Calculated properties

compound  symmetry  functional  result
Zr3MnNi8  R3m, no. 160  r²SCAN  principal EFG component Vzz at the Mn site -0.70 ×10²¹ V/m²; (Vxx − Vyy)/Vzz at the Mn site 0.00; absolute value of the nuclear quadrupole coupling constant of manganese 5.56 MHz; highest pure quadrupole resonance frequency of manganese 1.67 MHz
RbCaYBr6  P-31c, no. 163  r²SCAN+rVV10  principal EFG component Vzz at the Rb site -0.114 ×10²¹ V/m²; (Vxx − Vyy)/Vzz at the Rb site 0.00; absolute value of the nuclear quadrupole coupling constant of rubidium 0.367 MHz; highest pure quadrupole resonance frequency of rubidium 0.183 MHz; principal EFG component Vzz at the Ca site 0.077 ×10²¹ V/m²; (Vxx − Vyy)/Vzz at the Ca site 0.00
Na2BiInCl6  R3  r²SCAN+rVV10  principal EFG component Vzz at the Bi site -2.40 ×10²¹ V/m²; (Vxx − Vyy)/Vzz at the Bi site 0.00; absolute value of the nuclear quadrupole coupling constant of bismuth 24.5 MHz; highest pure quadrupole resonance frequency of bismuth 4.08 MHz; principal EFG component Vzz at the In site 1.52 ×10²¹ V/m²; (Vxx − Vyy)/Vzz at the In site 0.00
SrMgZnSn2  P4/nmm, no. 129  r²SCAN  principal EFG component Vzz at the Sr site 1.92 ×10²¹ V/m²; (Vxx − Vyy)/Vzz at the Sr site 0.00; absolute value of the nuclear quadrupole coupling constant of strontium 14.2 MHz; highest pure quadrupole resonance frequency of strontium 2.36 MHz; principal EFG component Vzz at the Mg site -0.42 ×10²¹ V/m²; (Vxx − Vyy)/Vzz at the Mg site 0.00
Nb2PSe10  P21212, no. 18  r²SCAN+rVV10  principal EFG component Vzz at the P site 1.85 ×10²¹ V/m²; (Vxx − Vyy)/Vzz at the P site 0.80
H6Si2O  P212121, no. 19  r²SCAN+rVV10  principal EFG component Vzz at the O site 8.99 ×10²¹ V/m²; (Vxx − Vyy)/Vzz at the O site 0.34; absolute value of the nuclear quadrupole coupling constant of oxygen 5.56 MHz; highest pure quadrupole resonance frequency of oxygen 1.63 MHz
La2BC2  C2/m  r²SCAN  principal EFG component Vzz at the La site 22.3 ×10²¹ V/m²; (Vxx − Vyy)/Vzz at the La site 0.08; absolute value of the nuclear quadrupole coupling constant of lanthanum 111 MHz; highest pure quadrupole resonance frequency of lanthanum 23.8 MHz; principal EFG component Vzz at the B site -3.05 ×10²¹ V/m²; (Vxx − Vyy)/Vzz at the B site 0.01
Ag5ZnGa2  Immm  r²SCAN  principal EFG component Vzz at the Zn site -1.25 ×10²¹ V/m²; (Vxx − Vyy)/Vzz at the Zn site 0.40; absolute value of the nuclear quadrupole coupling constant of zinc 3.69 MHz; highest pure quadrupole resonance frequency of zinc 1.08 MHz; principal EFG component Vzz at the Ga site 4.30 ×10²¹ V/m²; (Vxx − Vyy)/Vzz at the Ga site 0.27